{"formula": "ε-Cu3Sn", "sg": "Pmmn", "case": "+0.8% biaxial strain in the (001) plane", "xc": "DFT-r2SCAN", "density of states within about 0.2 eV of the Fermi level [states/eV per atom]": 0.255, "energy relative to the unstrained cell [meV/atom]": 0.835, "mean in-plane stress, positive in tension [GPa]": 1.224}
{"formula": "Y3Ni2CuAl3", "sg": "P-62m", "xc": "MACE-MPA-0 (machine-learned potential)", "lowest optical phonon at the zone centre (negative if imaginary) [cm⁻¹]": 97.55}
{"formula": "CsCaIrH6", "sg": "F-43m", "xc": "DFT-r2SCAN", "energy of formation [eV/atom]": -0.45}
{"formula": "InAl3Sb4", "sg": "Pmm2", "xc": "DFT-r2SCAN", "calculated band gap [eV]": 1.24}
{"formula": "MgCdInBi", "sg": "Pmmm", "case": "uniaxially strained by -2.4% along [001], zero transverse strain", "xc": "MACE-MPA-0 (machine-learned potential)", "remark": "doubtful: it relaxed to a cell whose proportions differ from the given one's by over 8%", "lowest optical phonon at the zone centre (negative if imaginary) [cm⁻¹]": 32.50}
{"formula": "CdI2-type hafnium disulphide", "case": "at 3 GPa", "xc": "HSE06+D3(BJ)", "calculated smallest direct gap [eV]": 2.598}
{"formula": "YLuPSbO8", "sg": "I-4m2", "xc": "DFT-PBEsol", "mean electron mass [m_e]": 0.58}
{"formula": "SrAgSi3", "sg": "I4mm", "case": "+2.4% biaxial strain in the (110) plane", "xc": "DFT-PBEsol", "density of states within about 0.2 eV of the Fermi level [states/eV per atom]": 0.233, "energy relative to the unstrained cell [meV/atom]": 8.439, "mean in-plane stress, positive in tension [GPa]": 2.896}
{"formula": "Mo2IrSi3", "sg": "P4/mmm", "case": "+3% (110) biaxial strain", "xc": "DFT-HSE06", "density of states within about 0.2 eV of the Fermi level [states/eV per atom]": 0.522, "energy relative to the unstrained cell [meV/atom]": 19.46, "mean in-plane stress, positive in tension [GPa]": 7.441}
{"formula": "GaAlN2", "sg": "R-3m", "xc": "DFT-r2SCAN", "lattice constant a [Å]": 2.922, "lattice constant c [Å]": 14.32, "density [g/cm³]": 5.868, "mean distance to the nearest neighbour [Å]": 2.052, "shortest distance from Al to its first shell of neighbours [Å]": 2.037, "longest distance from Al to its first shell of neighbours [Å]": 2.037}
{"formula": "In4SeS3", "sg": "Cm", "xc": "HSE06+D3(BJ)", "remark": "without LO-TO splitting", "top optical phonon [cm-1]": 322}
{"formula": "Rb2NbSeBr5", "sg": "I4mm", "xc": "PET-MAD-S 1.6 (machine-learned potential)", "shear modulus (Hill average) [GPa]": 6.14, "Young's modulus (Hill average) [GPa]": 16.12, "elastic constant C11 [GPa]": 28.50, "elastic constant C12 [GPa]": 5.48, "elastic constant C13 [GPa]": 10.68, "elastic constant C33 [GPa]": 18.51}